Calculated properties

## GaLiCo4Ge2 (No. 123), 1/1 superlattice
WC results
ΔEf: -0.25 eV atom⁻¹

## AuCuNi6 (No. 13), 2/2 superlattice
PBEsol results
ΔEf: 0.06 eV atom⁻¹

## Ta4Nb2Mo3W3 (R-3m), 1 + 1 superlattice
PBEsol results
ΔEf: 0.05 eV atom⁻¹

## LiNbFeSn (F-43m)
LDA results
remark: doubtful: it includes the strain energy of another functional's geometry
ΔEf: -0.34 eV atom⁻¹

## Al4NiPtAgCo (No. 47), 1/1 superlattice
MACE-MPA-0 (machine-learned potential) results
ΔEf: -0.56 eV atom⁻¹

## AlZnCu2Sc4 (No. 166)
HSE06 results
ΔEf: -0.36 eV atom⁻¹

## Pb2AuSr (No. 63)
r2SCAN results
ΔEf: -0.48 eV atom⁻¹

## RbAuC2 (P4/mmm)
PET-MAD-S 1.6 (machine-learned potential) results
ΔEf: 0.08 eV atom⁻¹